DFT results

r2SCAN predicts that ScZrTiFe6 (I-4m2) has a calculated density of 6.71 g/cc, an energy relative to competing phases of 2 meV atom⁻¹, a cohesive energy of 4.92 eV/atom and a DOS(EF) of 0.47 per eV per atom. In experiments on NiO (Fm-3m), the bulk modulus is 191 GPa. r2SCAN predicts that NiO (nickel oxide) (P6₃/mmc) has a bulk elastic modulus of 217 GPa. r2SCAN+rVV10 gives MnCH₃PO₃·H₂O (Pnma) a cell volume per atom of 9.8 Å³/atom. PBEsol+DMFT at 600 K, paramagnetic predicts that Y₂Nb₂O₇ pyrochlore (double counting: following, bands: pbesol, kelvin: 600) has a paramagnetic DMFT band gap of 0.0 eV, a ratio of the DMFT effective mass to the band mass of 1.50, a DMFT Sommerfeld coefficient per mole of formula units of 14.5 mJ/(mol K²), a largest PM-state long-lived site magnetic moment along one axis calculated with DMFT of 0.35 μB and a largest instantaneous local magnetic moment along one axis from DMFT of 1.45 μB. r2SCAN+DMFT at 600 K, paramagnetic gives silver nickel oxide (AgNiO₃) (Cmmm) (double counting: following, bands: r2scan, kelvin: 600) a paramagnetic DMFT band gap of 0.0 eV, a ratio of the DMFT effective mass to the band mass of 1.10, a DMFT Sommerfeld coefficient per mole of formula units of 2.4 mJ/(mol K²), a largest PM-state long-lived site magnetic moment along one axis calculated with DMFT of 0.04 μB and a largest instantaneous local magnetic moment along one axis from DMFT of 1.19 μB. r2SCAN predicts that FeOs4AlB2 (P-6m2) has a heat of formation of -0.10 eV/atom. r2SCAN gives HfFe11Co4Be32 (F-43m) a cell volume per atom of 8.9 Å³/atom. r2SCAN gives K2TaTcO5F (Cmmm) a net spin moment of 0.00 μB per atom.